Calculated properties

HSE06 predicts that LaRhNP(100) surface [P4/nmm, no. 129] (7.8 Å film) has a calculated band gap of 0.00 eV.
HISS+SOC gives an ultrathin sheet of AuTlBr4 [C2/m, no. 12] (3 layers) a calculated band gap of 1.93 eV.
PBEsol gives a slab model of the (100) surface of CoSn2 (cobalt distannide) (about 13 Å thick) a calculated band gap of 0.00 eV.
HSE06 predicts that zinc-blende beryllium polonide has a calculated band gap of 2.19 eV.
HSE06 predicts that Sc5Zn4Al(110) surface [P4/mmm, no. 123] (9.3 Å film) has a calculated band gap of 0.00 eV.
HSE12s gives BiF3 [Pnma] a calculated band gap of 6.20 eV.
HSE06 gives SrAg2InGa(010) surface [Imm2, no. 44] (8.9 Å film) a calculated band gap of 0.00 eV.
HSE12s predicts that the (010) surface of SrMgAgAl2 [Imm2] (9.0 Å film) has a calculated band gap of 0.00 eV.
HISS predicts that Ti4MoIr5 [P4/mmm, no. 123] has a calculated band gap of 0.00 eV.
PBEsol predicts that a slab model of the (110) surface of IrPtGe4 (about 8 Å thick, with Co for the outermost Ir) has a calculated band gap of 0.00 eV.
PBEsol predicts that RbTiSe2 [C2/c] has a calculated band gap of 0.25 eV.
HSE06 gives Cu2ZnSiTe2Se2 [P1, no. 1] a calculated band gap of 1.25 eV.